Relaxed structures from a DFT study of Bi on Ta's site at the 1/2⟨111⟩ 71° mixed dislocation in Ta (Im-3m)

They can include metastable forms and reference structures, such as a clean host or a free molecule. Learned potentials proposed many of the starting structures, and made any amorphous part.

The defect in the dipole's cell (BiTa413), relaxed in PBEsol with the first 231 atoms held:
414
Lattice="30.8487 0 -0.4737 1.2608 27.9065 0.4453 0 0 8.5265" pbc="T T T"
Ta 14.874 15.332 0.028
Ta 7.152 10.682 0.148
Ta 10.999 13.112 0.087
Ta 7.092 15.407 0.147
Ta 19.155 22.257 0.098
Ta 10.897 8.396 0.165
Ta 3.28 12.8 0.208
Ta 23.549 24.294 0.231
Ta 4.018 3.467 0.433
Ta 8.194 5.916 0.442
Ta 27.9 21.998 0.473
Ta 8.321 1.388 0.553
Ta 12.544 3.618 0.685
Ta 25.194 19.517 0.75
Ta 13.573 13.009 0.996
Ta 13.613 17.757 0.997
Ta 17.624 19.985 0.979
Ta 9.647 20.142 1.04
Ta 5.534 22.376 1.026
Ta 13.698 22.417 1.038
Ta 1.227 24.447 0.955
Ta 9.606 24.735 1.019
Ta 5.402 26.893 0.951
Ta 6.077 8.172 1.098
Ta 9.707 10.812 1.052
Ta 5.829 12.969 1.112
Ta 9.69 15.467 1.05
Ta 5.74 17.719 1.105
Ta 21.946 22.139 1.067
Ta 17.883 24.565 1.094
Ta 13.751 26.983 1.077
Ta 1.963 15.114 1.179
Ta 1.703 19.909 1.154
Ta 26.382 24.253 1.28
Ta 2.677 1.157 1.415
Ta 6.875 3.611 1.431
Ta 30.835 22.162 1.491
Ta 11.108 1.388 1.567
Ta 11.217 5.923 1.664
Ta 31.465 17.425 1.678
Ta 27.564 19.526 1.82
Ta 8.526 8.387 1.937
Ta 16.213 17.662 1.913
Ta 20.225 19.872 1.871
Ta 4.061 24.584 1.924
Ta 8.203 26.988 1.936
Ta 12.26 10.707 1.957
Ta 8.401 13.1 2.016
Ta 12.291 15.434 1.957
Ta 8.356 17.796 2.011
Ta 4.319 20.026 2.043
Ta 12.322 20.127 1.968
Ta 16.417 22.349 1.992
Ta 8.263 22.433 1.974
Ta 12.353 24.729 1.994
Ta 4.626 10.489 2.079
Ta 4.515 15.278 2.082
Ta 24.877 21.99 2.094
Ta 20.705 24.43 2.068
Ta 16.543 26.885 2.065
Ta 5.258 5.752 2.266
Ta 29.218 24.302 2.327
Ta 5.515 1.293 2.397
Ta 9.711 3.66 2.478
Ta 13.907 1.295 2.568
Ta 22.75 19.713 2.738
Ta 30.013 19.743 2.659
Ta 2.568 26.757 2.815
Ta 10.998 13.112 2.929
Ta 14.874 15.332 2.871
Ta 10.988 17.809 2.925
Ta 14.983 20.069 2.899
Ta 2.786 22.284 2.927
Ta 19.155 22.257 2.94
Ta 10.982 22.448 2.926
Ta 6.848 24.683 2.892
Ta 10.978 27.022 2.926
Ta 10.897 8.396 3.007
Ta 7.152 10.682 2.99
Ta 7.092 15.407 2.989
Ta 3.157 17.596 3.046
Ta 6.974 20.103 2.959
Ta 15.106 24.668 2.965
Ta 3.28 12.8 3.051
Ta 23.549 24.294 3.073
Ta 4.018 3.467 3.275
Ta 8.194 5.916 3.284
Ta 27.9 21.998 3.315
Ta 8.321 1.388 3.396
Ta 12.544 3.618 3.527
Ta 25.193 19.517 3.592
Ta 13.573 13.009 3.838
Ta 13.613 17.757 3.839
Ta 17.624 19.985 3.821
Ta 1.227 24.447 3.798
Ta 5.402 26.893 3.793
Ta 6.078 8.172 3.94
Ta 9.707 10.812 3.894
Ta 9.69 15.466 3.893
Ta 5.74 17.719 3.947
Ta 9.647 20.142 3.882
Ta 21.946 22.139 3.909
Ta 5.534 22.376 3.869
Ta 13.698 22.417 3.88
Ta 17.883 24.565 3.937
Ta 9.606 24.735 3.861
Ta 13.751 26.983 3.919
Ta 5.829 12.969 3.954
Ta 1.963 15.114 4.021
Ta 1.703 19.909 3.996
Ta 26.382 24.253 4.122
Ta 2.677 1.157 4.257
Ta 6.875 3.611 4.273
Ta 30.835 22.162 4.333
Ta 11.108 1.388 4.409
Ta 11.216 5.923 4.506
Ta 31.465 17.425 4.52
Ta 27.564 19.526 4.662
Ta 20.225 19.872 4.714
Ta 8.527 8.387 4.779
Ta 12.26 10.707 4.799
Ta 12.291 15.434 4.799
Ta 16.213 17.662 4.755
Ta 12.322 20.127 4.81
Ta 16.417 22.349 4.834
Ta 8.263 22.433 4.816
Ta 4.061 24.584 4.767
Ta 12.353 24.729 4.836
Ta 8.203 26.988 4.778
Ta 4.626 10.489 4.921
Ta 8.401 13.1 4.858
Ta 4.515 15.278 4.924
Ta 8.356 17.796 4.853
Ta 4.319 20.026 4.885
Ta 24.877 21.99 4.937
Ta 20.705 24.43 4.911
Ta 16.543 26.885 4.907
Ta 5.258 5.752 5.108
Ta 5.515 1.293 5.239
Ta 29.218 24.302 5.169
Ta 9.711 3.66 5.32
Ta 13.907 1.295 5.41
Ta 30.013 19.743 5.501
Ta 22.75 19.713 5.581
Ta 14.874 15.332 5.713
Ta 14.984 20.069 5.741
Ta 6.848 24.683 5.734
Ta 2.568 26.757 5.657
Ta 10.897 8.396 5.849
Ta 7.152 10.682 5.833
Ta 10.999 13.113 5.771
Ta 7.092 15.407 5.831
Ta 10.988 17.809 5.767
Ta 6.974 20.103 5.801
Ta 2.786 22.284 5.769
Ta 19.155 22.257 5.782
Ta 10.982 22.448 5.768
Ta 15.106 24.668 5.807
Ta 10.978 27.022 5.768
Ta 3.28 12.8 5.893
Ta 3.157 17.596 5.889
Ta 23.549 24.295 5.915
Ta 4.018 3.467 6.117
Ta 8.194 5.916 6.127
Ta 8.321 1.388 6.238
Ta 27.899 21.998 6.158
Ta 12.544 3.618 6.369
Ta 25.194 19.517 6.434
Ta 1.227 24.447 6.64
Ta 5.402 26.893 6.635
Ta 9.707 10.812 6.736
Ta 13.573 13.009 6.68
Ta 9.69 15.467 6.735
Ta 13.613 17.757 6.681
Ta 17.624 19.985 6.663
Ta 9.647 20.142 6.724
Ta 5.534 22.376 6.711
Ta 13.698 22.417 6.722
Ta 9.606 24.735 6.703
Ta 6.077 8.172 6.782
Ta 5.829 12.969 6.796
Ta 5.74 17.719 6.789
Ta 1.703 19.909 6.838
Ta 21.946 22.139 6.751
Ta 17.883 24.565 6.779
Ta 13.751 26.983 6.761
Ta 1.963 15.114 6.864
Ta 26.382 24.253 6.964
Ta 2.677 1.157 7.099
Ta 6.875 3.611 7.115
Ta 30.835 22.162 7.175
Ta 11.108 1.388 7.251
Ta 11.217 5.923 7.347
Ta 31.465 17.425 7.362
Ta 27.564 19.526 7.504
Ta 8.527 8.387 7.621
Ta 12.26 10.707 7.641
Ta 12.291 15.434 7.642
Ta 16.213 17.662 7.598
Ta 20.225 19.872 7.555
Ta 4.061 24.584 7.609
Ta 8.203 26.988 7.62
Ta 8.401 13.1 7.7
Ta 8.356 17.796 7.695
Ta 4.319 20.026 7.727
Ta 12.322 20.127 7.653
Ta 16.417 22.349 7.676
Ta 8.263 22.433 7.659
Ta 12.353 24.729 7.678
Ta 16.543 26.885 7.75
Ta 4.626 10.49 7.763
Ta 4.515 15.278 7.767
Ta 24.877 21.99 7.778
Ta 20.705 24.43 7.752
Ta 5.258 5.752 7.95
Ta 29.218 24.303 8.01
Ta 5.515 1.293 8.081
Ta 9.712 3.66 8.162
Ta 13.907 1.295 8.252
Ta 30.014 19.743 8.343
Ta 22.751 19.713 8.422
Ta 2.568 26.757 8.5
Ta 10.988 17.809 8.61
Ta 6.974 20.103 8.643
Ta 14.983 20.069 8.584
Ta 2.786 22.284 8.612
Ta 10.982 22.448 8.611
Ta 6.848 24.683 8.577
Ta 15.106 24.668 8.65
Ta 10.978 27.022 8.611
Ta 3.157 17.596 8.731
Ta 22.348 0.927 -0.16
Ta 18.207 3.349 -0.177
Ta 30.354 10.198 -0.19
Ta 30.265 14.946 -0.199
Ta 26.493 3.168 -0.106
Ta 22.396 5.495 -0.113
Ta 30.556 5.534 -0.113
Ta 26.45 7.776 -0.119
Ta 18.457 7.929 -0.064
Ta 22.477 10.163 -0.071
Ta 26.408 12.461 -0.139
Ta 22.521 14.905 -0.082
Ta 30.694 1.019 -0.037
Ta 14.777 10.532 0.032
Ta 18.657 12.709 -0.024
Ta 3.544 8.004 0.233
Ta 19.359 26.747 0.205
Ta 27.774 26.522 0.36
Ta 16.728 1.159 0.711
Ta 25.11 0.891 0.829
Ta 20.981 3.233 0.794
Ta 25.112 5.464 0.82
Ta 16.942 5.652 0.819
Ta 29.131 7.811 0.798
Ta 25.108 10.11 0.818
Ta 29.003 12.504 0.765
Ta 25.092 14.803 0.827
Ta 28.942 17.233 0.765
Ta 29.247 3.233 0.862
Ta 21.107 7.848 0.851
Ta 17.31 10.376 0.935
Ta 21.213 12.593 0.888
Ta 17.43 15.2 0.942
Ta 21.309 17.382 0.883
Ta 13.335 8.196 1.018
Ta 2.091 10.318 1.183
Ta 22.185 26.614 1.19
Ta 2.461 5.628 1.303
Ta 30.581 26.617 1.359
Ta 19.55 1.024 1.695
Ta 15.388 3.481 1.689
Ta 23.772 7.789 1.73
Ta 27.741 10.121 1.747
Ta 27.693 14.815 1.738
Ta 27.893 0.921 1.818
Ta 23.738 3.181 1.767
Ta 27.829 5.48 1.785
Ta 19.676 5.566 1.771
Ta 19.879 10.255 1.847
Ta 23.803 12.48 1.802
Ta 23.831 17.206 1.797
Ta 15.858 8.038 1.882
Ta 16.116 12.861 1.907
Ta 19.971 15.055 1.851
Ta 0.731 12.636 2.145
Ta 0.93 7.887 2.188
Ta 24.985 26.521 2.19
Ta 1.185 3.329 2.304
Ta 30.266 14.946 2.644
Ta 22.342 0.922 2.681
Ta 26.509 3.144 2.724
Ta 18.207 3.345 2.663
Ta 22.386 5.476 2.711
Ta 30.564 5.536 2.729
Ta 14.144 5.771 2.69
Ta 26.474 7.778 2.707
Ta 30.361 10.196 2.651
Ta 26.422 12.484 2.689
Ta 26.387 17.105 2.705
Ta 30.696 1.017 2.805
Ta 18.427 7.932 2.765
Ta 22.467 10.176 2.753
Ta 18.655 12.718 2.819
Ta 22.517 14.907 2.761
Ta 18.78 17.539 2.822
Ta 14.776 10.531 2.873
Ta 19.362 26.751 3.048
Ta 3.541 8.004 3.077
Ta 27.774 26.522 3.203
Ta 16.728 1.159 3.554
Ta 20.988 3.244 3.638
Ta 25.165 5.378 3.631
Ta 29.12 7.81 3.642
Ta 25.156 10.194 3.632
Ta 29.011 12.508 3.611
Ta 28.942 17.233 3.606
Ta 25.112 0.88 3.674
Ta 29.254 3.227 3.706
Ta 16.934 5.649 3.663
Ta 21.004 7.847 3.663
Ta 21.217 12.582 3.733
Ta 25.093 14.809 3.67
Ta 21.309 17.383 3.725
Ta 17.3 10.38 3.781
Ta 17.43 15.201 3.784
Ta 13.337 8.197 3.858
Ta 2.091 10.32 4.025
Ta 22.185 26.613 4.032
Ta 2.462 5.628 4.145
Ta 30.581 26.619 4.201
Ta 19.548 1.023 4.529
Ta 15.386 3.481 4.531
Ta 23.739 3.174 4.606
Ta 27.841 5.474 4.624
Ta 19.667 5.559 4.609
Bi 23.775 7.789 4.634
Ta 27.748 10.124 4.586
Ta 23.802 12.495 4.639
Ta 27.693 14.815 4.586
Ta 23.832 17.208 4.64
Ta 27.892 0.922 4.668
Ta 15.862 8.039 4.734
Ta 19.868 10.257 4.685
Ta 19.973 15.05 4.689
Ta 16.114 12.865 4.75
Ta 0.93 7.887 5.024
Ta 0.733 12.639 4.989
Ta 24.986 26.52 5.032
Ta 1.187 3.328 5.148
Ta 22.346 0.916 5.521
Ta 18.202 3.345 5.505
Ta 14.144 5.772 5.533
Ta 30.363 10.202 5.491
Ta 26.403 12.449 5.543
Ta 30.266 14.947 5.485
Ta 26.386 17.105 5.546
Ta 30.695 1.019 5.647
Ta 26.486 3.179 5.577
Ta 22.339 5.406 5.603
Ta 30.564 5.53 5.569
Ta 26.555 7.772 5.595
Ta 18.469 7.928 5.618
Ta 22.434 10.244 5.64
Ta 22.521 14.911 5.601
Ta 14.777 10.534 5.716
Ta 18.649 12.714 5.657
Ta 18.779 17.54 5.664
Ta 3.544 8.004 5.919
Ta 19.359 26.749 5.89
Ta 27.773 26.522 6.045
Ta 16.726 1.157 6.396
Ta 29.005 12.512 6.449
Ta 28.941 17.231 6.449
Ta 25.116 0.885 6.513
Ta 20.964 3.208 6.492
Ta 29.249 3.227 6.548
Ta 25.12 5.447 6.521
Ta 16.934 5.654 6.503
Ta 29.16 7.813 6.495
Ta 21.084 7.851 6.55
Ta 25.119 10.125 6.52
Ta 25.095 14.807 6.511
Ta 17.303 10.375 6.621
Ta 21.201 12.615 6.583
Ta 17.43 15.201 6.625
Ta 21.309 17.382 6.566
Ta 13.34 8.199 6.701
Ta 2.092 10.318 6.867
Ta 22.185 26.614 6.875
Ta 2.463 5.628 6.987
Ta 30.578 26.622 7.043
Ta 19.547 1.022 7.381
Ta 23.742 3.181 7.444
Ta 15.387 3.481 7.375
Ta 19.677 5.564 7.448
Ta 27.737 10.124 7.425
Ta 27.693 14.818 7.422
Ta 27.891 0.923 7.504
Ta 27.829 5.481 7.462
Ta 23.772 7.79 7.535
Ta 19.874 10.253 7.525
Ta 23.801 12.481 7.479
Ta 19.972 15.049 7.536
Ta 23.832 17.207 7.484
Ta 15.862 8.04 7.569
Ta 16.115 12.863 7.594
Ta 0.731 12.636 7.832
Ta 0.93 7.886 7.874
Ta 24.986 26.521 7.876
Ta 1.185 3.329 7.991
Ta 14.145 5.771 8.375
Ta 26.387 17.104 8.388
Ta 18.779 17.54 8.506
